compound; symmetry; case; method; remark; result
Mg3Ru2Ga3; P-62m; Ni substituting for Ru, 1 in 6; r²SCAN; -; "lattice constant a 7.091 Å; lattice constant c 2.967 Å; mean distance from the doped site to its 11 nearest neighbours 2.684 Å; change in volume per atom -1.077 %"
ordered NbWGe1.5Si2.5; #25; Bi incorporated on the Ge sublattice (BiGe) (site 2 of 3), 1 out of 6; WC; doubtful: it includes the strain energy of another functional's geometry; substitution energy 2.37 eV
BaMg9Al3; #2; neutral Al vacancy (VAl) (next to 2 Al and 8 Mg), 26-atom host supercell; r²SCAN+SOC; -; density of states within about 0.4 eV of the Fermi level 0.389 states/eV per atom
KInS; #63; -; HSE06; -; computed gap between filled and empty levels 0.190 eV